Q: What does HSE06-D3(BJ)//r2SCAN+rVV10 give for the reaction SiH4(g) → SiH3* + H* (dissociative adsorption) at the two atoms of one dimer (bare Ge and bare Ge) on Si(001)-(2×1) with all other surface sites capped by H (periodic surface cell, 2.36 nm²) (remark: r2SCAN+rVV10 missed its lab check on barriers)?
A: The activation energy from the adsorbed state is 0.54 eV, the saddle-point energy relative to the separated reactants is 0.14 eV, the E_a,rev is 2.06 eV and the overall activation energy, largest rise from any state to a later one is 0.54 eV.

Task: estimate the r2SCAN+rVV10 result for the reaction C5H13O2Si* + H2O → C5H14O3Si + H* at a full inhibitor layer of trimethoxy(propyl)silane (bound by Si(nPr)(OMe)3 + H* → SiC5H13O2* + CH4O; 2.5 per nm²) on non-crystalline HfO2 with 6.7 surface OH groups per square nanometer (simulation cell cross-section 1.19 nm²) (remark: this method missed its lab check on layers' densities and losses; a higher saddle may lie on the way; one patch of a glass that a learned potential made).
Answer: activation barrier from the adsorbed state 1.46 eV and E_TS − E(separated reactants) 0.73 eV

Q: What does ωB97M-V//r2SCAN+rVV10 with a CCSD(T) cluster correction give for the etch step (*Ge)(*Si)(*SiH)SiH + HCl(g) → (*Si)(*SiH)SiHCl + *GeH (HCl breaking the Si-Ge back bond; Ge in place of one of the site's Si neighbours) on dimer-reconstructed Si(100)-(2×1) surface with each dimer atom capped by one H (1.18 nm^2 surface supercell) (remark: r2SCAN+rVV10 missed its lab check on barriers; a lower path may exist)?
A: The activation energy from the adsorbed state is 1.61 eV, the transition-state energy vs. reactants at infinite separation is 1.43 eV, the reverse reaction barrier is 1.43 eV and the overall energy barrier (largest energy rise from any state to any later state) is 1.61 eV.

Task: estimate the HSE06-D3(BJ)//r2SCAN+rVV10 result for the reaction SiH2* → SiH* + H* (decomposition of an adsorbed fragment; the group's H moves to a surface Ge atom that is two bonds from its site) bridging the two atoms of one dimer (Ge and Ge) on otherwise unpassivated Ge(001)-(2×1) (periodic surface cell, 2.56 nm²) (remark: r2SCAN+rVV10 missed its lab check on barriers).
Answer: reaction barrier 1.48 eV and E_a,rev 1.17 eV

Task: estimate the r2SCAN+rVV10 result for the reaction Si-CH3 + NH3 → Si-NH2 + CH4 of one molecule with one Si-CH3 bond in amorphous Si36N22C28H54 (SiCN:H, [H] = 39 at.%) (for one representative 1.87 Å Si–C bond, attacked Si coordinated by 2 N and 2 C, leaving C by 3 H and 1 Si, at 107°, 111° and 115° to the breaking bond) (remark: barely checked against measurements; the glass is a bond-switching model; other bonds change too; probably about 0.2 eV too low, to judge by coupled cluster on molecules; includes the molecule's move from another atom, where it may react more easily).
Answer: E_a (from the molecule's lowest state next to the bond) 1.38 eV

Task: estimate the rev-vdW-DF2//r2SCAN+rVV10 result for the reaction N-H* + Mo(PhEt)2 → N-Mo(PhEt)(PhEt·H)* (Mo(PhEt)2 = bis(ethylbenzene)molybdenum) on a-Si3N4 with an areal density of 4.3 per nm² for NH2 and 4.3 per nm² for NH (simulation cell cross-section 1.16 nm²) (remark: r2SCAN+rVV10 missed its lab check on barriers; a lower path may exist; crowded by its periodic images; its edge-sharing tetrahedra may be unusually reactive; one patch of a glass that a learned potential made; the slab has a lower form).
Answer: activation barrier from the adsorbed state 1.88 eV

Q: What does ωB97M-V//r2SCAN+rVV10 give for the reaction BH3(g) → BH2* + H* (dissociative adsorption; BH2 goes to the C atom and H to the Si atom) at an atom of a step's edge and a top atom bonded to it (bare Si and bare C) on otherwise H-covered 4H-SiC(000-1) with bilayer steps (2.62 nm² cell) (remark: r2SCAN+rVV10 missed its lab check on barriers)?
A: The activation energy from the adsorbed state is 0.05 eV, the saddle-point energy relative to the separated reactants is -1.98 eV and the E_a,rev is 1.44 eV.

Task: estimate the RPBE//r2SCAN+rVV10 result for the ligand transfer F* + Ga(CH3)3 → CH3* + GaF(CH3)2, which hands CH3 to a top Al atom (originally bonded to 3 O and 3 F) on fluorinated α-Al2O3(0001), with 15.3 F per nm² (1.37 nm² cell) (remark: r2SCAN+rVV10 missed its lab check on barriers).
Answer: activation energy from the adsorbed state 1.91 eV and transition-state energy vs. reactants at infinite separation 2.16 eV

Task: estimate the rev-vdW-DF2//r2SCAN+rVV10 result for the etch step (*O)3Si(OH) + HF(g) → (*O)3SiF + H2O(g) (HF replacing OH, with a neighbouring group of the surface as the proton's relay) on amorphous SiO2 with 4.1 OH per nm² (at a site where one Si atom starts bonded to O at 1.59, O at 1.61, O at 1.64, O at 1.65 Å, 1.45 nm² cell) (remark: r2SCAN+rVV10 missed its lab check on barriers; one patch of a glass that a learned potential made; one site of one small amorphous model; the surface is metastable, as it has a lower form).
Answer: activation energy from the adsorbed state 0.74 eV, transition-state energy vs. reactants at infinite separation 0.00 eV and reverse reaction barrier with an intermediate as the initial state 0.39 eV

Q: What does rev-vdW-DF2//r2SCAN+rVV10 give for the reaction CoCp2 → C10H9Co* + H* (by C-H scission; CoCp2 = bis(cyclopentadienyl)cobalt) on Cu2O(100) with 5.6×10¹⁴ cm⁻² bridging OH (copper native oxide model) (simulation cell cross-section 1.43 nm²) (remark: r2SCAN+rVV10 missed its lab check on barriers; a higher saddle may lie on the way)?
A: The activation barrier from the adsorbed state is 1.25 eV and the E_TS − E(separated reactants) is 0.64 eV.

Task: estimate the r2SCAN+rVV10 result for the reaction O-H* + SiMe3(NMe2) → O-SiMe3* + HNMe2 (first ligand exchange) on non-crystalline InGaZnO4 with 6.9 surface OH per nm² (periodic surface cell, 1.16 nm²) (remark: this method missed its lab check on barriers; one patch of a glass that a learned potential made).
Answer: activation energy from the adsorbed state 0.58 eV, saddle-point energy relative to the separated reactants -0.44 eV, reverse barrier height with respect to the products in their adsorbed state 1.06 eV and overall kinetic barrier for reaction and desorption (largest cumulative climb between any state and a later one) 0.58 eV

Task: estimate the ωB97M-V//r2SCAN+rVV10 result for the reaction O-H* + TiCl4 → O-TiCl3* + HCl (first ligand exchange) on hydroxylated wurtzite ZnO(10-10), with 3.0 terminal OH, 3.0 bridging OH and 3.0 H2O per nm² (1.34 nm² cell) (remark: r2SCAN+rVV10 missed its lab check on barriers; a lower path may exist; other bonds change too).
Answer: activation energy from the adsorbed state 1.03 eV, saddle-point energy relative to the separated reactants -0.71 eV, reverse barrier height with respect to the products in their adsorbed state 0.85 eV and overall kinetic barrier for reaction and desorption (largest cumulative climb between any state and a later one) 1.03 eV